## Si(111) with a single hydrogen atom chemisorbed on each first-layer silicon atom, etch step (*Si)GeH2(OH) + H2O(g) → *SiH + GeH2(OH)2(g) (H2O breaking the last Ge-Si back bond), 1.15 nm² surface cell
HSE06-D3(BJ)//r2SCAN+rVV10 with a ωB97M-V cluster correction results
remark: not checked against measurements; the reference surface relaxed to a lower form
binding energy of the reactant to the surface (negative if bound): -0.34 eV
ΔE_rxn with reactants and products at infinite separation: 0.16 eV
ΔE (separated reactants → adsorbed products): -0.06 eV
E_des of the gaseous product: 0.22 eV

## amorphous indium gallium zinc oxide with an atomic ratio of In:Ga:Zn = 3:2:1, O atom (of a hydroxyl; neighbours Ga at 2.15 Å (which has 6 O), In at 2.26 Å (5 O), In at 2.40 Å (5 O); H at 0.998 Å; 1.0 Å from the defect) at interstitial H (charge -1; as a hydroxyl; nearest metals Ga at 2.4 Å, Zn at 2.6 Å, In at 2.7 Å, Ga at 2.8 Å and In at 2.9 Å)
r2SCAN ΔSCF results
remark: a learned potential made the glass; it may ionize in a larger cell; metals trap two of the electrons, and in HSE06 such forms are almost never as stable as charge +1; without the cell's charged background, about 0.2 eV higher per unit of positive charge
EB(O 1s) − ⟨EB(O 1s, defect-free film)⟩: 0.97 eV

## aqueous half-reaction [Cu(H2PO4)(H2O)4]⁺ + e⁻ ⇌ [Cu(H2PO4)(H2O)2] + 2 H2O, ligand, in any protonation state: phosphate
PBE0-D3(BJ)/SMD//B3LYP-D4 with 12 explicit outer waters results
remark: the method's mean absolute error on like measurements is 0.19 V
E⁰ vs. standard hydrogen electrode: 0.38 V

## Si-terminated NiSi2(111) with one Ni atom 3.8 Å below the surface replaced by Hf
BEEF-vdW on rescaled rev-vdW-DF2 geometries results
remark: the same calculation in rev-vdW-DF2 missed its lab check on pure metals; a whole plane shifted sideways, so it may depend on the slab's size; metastable, as a structure with a displaced host atom lies lower
formation energy of substitutional Hf on the Ni site, referenced to solid Hf and ferromagnetic solid Ni: 2.48 eV

## C49 titanium disilicide, orientation-averaged, single crystal, diffuse surface scattering (p = 0)
PBEsol + a Boltzmann size-effect model results
remark: not checked against measurements; its bulk resistivity comes from a calculation that missed its lab check
thin-film resistivity at 295 K and 5 nm thickness: 43.9 uOhm cm
thin-film resistivity at 295 K and 10 nm thickness: 32.1 uOhm cm
thin-film resistivity at 295 K and 20 nm thickness: 25.6 uOhm cm
thin-film resistivity at 295 K and 50 nm thickness: 21.6 uOhm cm

## the aqueous cleavage of the Si-C bond of SiF-CH2 at a corner of the cage Si4(CH2)6, whose other corners bear H (a cluster model of SiC) by HF, 3 further explicit waters, etchant at 1 mol/L, associative path
ωB97M-V/SMD//B3LYP-D4 results
remark: this method missed its lab check
relative Gibbs energy of the pre-reactive complex (25 °C, separated reactants as zero): 30.0 kJ/mol
relative Gibbs energy of the intermediate adduct (25 °C, separated reactants taken as zero): 127.0 kJ/mol
second transition-state free energy at 25 °C for silicon–carbon bond cleavage with 2 hydrogen transfers, referenced to infinitely separated reactants: 175.0 kJ/mol
ΔG of the product complex vs. separated reactants (25 °C): -62.7 kJ/mol

## amorphous-phase InGaZnO4, Ga atom (bonded to 4 O at 1.86 to 1.90 Å), melt-quench model no. 5, without defects
LAK on r2SCAN geometries results
remark: such values missed their lab check; a learned potential made the glass
⁷¹Ga quadrupole coupling C_Q (eQV_zz/h): -11.7 MHz

## metal-insulator-metal stack (monoclinic HfO2(010), Mo(110) electrodes, O excess of 5.6 atoms/nm²), Hf atom (bonded to 6 O at 2.05 to 2.20 Å and 1 Mo at 3.52 Å; 2.7 Å into the monoclinic HfO2(010) from the electrode's outer plane) in a stack
LAK ΔSCF on r2SCAN geometries results
remark: atoms' shifts narrowly missed their lab check; one small model of the interface; a final state screened by an electron from the metal, up to 1 eV under the poorly screened one; the oxide's binding energies are probably too high
Hf 4f binding energy relative to gas-phase HfF4 (solid referenced to the Fermi level, gas to the vacuum level): -8.75 eV

## RuO2F + F channel of gas-phase RuO2F2 dissociation
B2GP-PLYP-D3(BJ)//ωB97X-D3(BJ) results
remark: not checked against measurements
ΔE_diss(0 K): 3.17 eV

## adsorbed HCN on the Si-terminated (011) facet of IrSi (axes chosen so that b < a < c)
r2SCAN+rVV10//rev-vdW-DF2 results
remark: the same calculation in rev-vdW-DF2 missed its lab check
adsorption energy, with more negative values meaning stronger binding: -1.57 eV
formation energy taking CH4(g), NH3(g) and H2(g) as reference states: 2.02 eV

## aqueous reaction SiF3-NHSiH3 + H2F3⁻ (Si–N scission, SiN_x cluster model), 3 extra explicit H2O, [etchant] = 1 M, associative alternative to the lowest pathway found
PBE0-D3(BJ)/SMD//B3LYP-D4 results
remark: this method missed its lab check; ωB97M-V's Si-N barriers are far below those from measured etch rates
ΔG‡ at 25 °C (maximum rise in G from the reactants or any prior minimum): 36.0 kJ/mol

## monoclinic hafnia, Ti_{Hf}, spin state with total moment 0 μB for defect charge 0 and 1 μB for defect charge -1
DD-r2SCAN results
remark: such values missed their lab check
vertical transition energy for radiative electron capture, initial charge state 0: 1.45 eV
vertical photoionisation energy for electron release from charge state -1: 3.58 eV

## β-silicon nitride, C_{Si}-C_{N} associate, charge +1, C1 symmetry, local vibrational mode: the highest of 4, in a phonon gap
r2SCAN meta-GGA results
remark: the structure may be metastable in r2SCAN
fraction of the mode's kinetic energy on a nearby N atom: 0.27
fraction of the mode's kinetic energy on an N atom 1.54 Å from the defect's C (larger fraction of 2 such atoms): 0.12
fraction of the mode's kinetic energy localized on the defect's C atom nearest to C: 0.09
fraction of the mode's kinetic energy on one N atom 1.84 Å from the defect C atom: 0.09
fraction of the mode's kinetic energy on a nearby Si atom: 0.06
KE(N)/KE(mode) for N at 1.54 Å from defect C (lower ratio of 2 such atoms): 0.05

## acetylacetonato complex Ir(acac)(CO)2 adsorbed on the (211) face of iridium, acac: acetylacetonate
r2SCAN+rVV10//rev-vdW-DF2 results
remark: the same calculation in rev-vdW-DF2 missed its lab check
adsorption energy, with more negative values meaning stronger binding: -5.10 eV
formation energy taking Ir(s), CH4(g), H2O(g) and H2(g) as the reference states: 5.91 eV

## substitutional F at a lattice site 0.8 Å below the stepped Ru(10-15) surface, optimized geometry has F off its nominal site
rev-vdW-DF2 results
remark: metastable, as the impurity lies lower away from the site
signed vertical distance of F above the clean slab's top atoms: 0.40 angstrom
shift of F from its lattice site: 2.17 angstrom
distance from the fluorine atom to its nearest ruthenium neighbor: 2.10 angstrom
q_Bader(F): -0.65 e
maximum displacement of the host atoms: 0.09 angstrom

## amorphous indium gallium oxide with an atomic In:Ga ratio of 3:1, O atom (bonded to 3 In and 1 Ga; 2.61 Å from the defect) at an O vacancy holding one H (charge +1; as H on metal; the missing O was bonded to 1 In and 2 Ga; nearest metals Ga at 2.1 Å, In at 2.3 Å, Ga at 2.7 Å, Ga at 3.3 Å and In at 3.5 Å)
r2SCAN meta-GGA results
remark: such values missed their lab check; a learned potential made the glass
electric quadrupole coupling constant C_Q of the O-17 nucleus: 3.08 MHz
asymmetry parameter of the nuclear quadrupole interaction: 0.54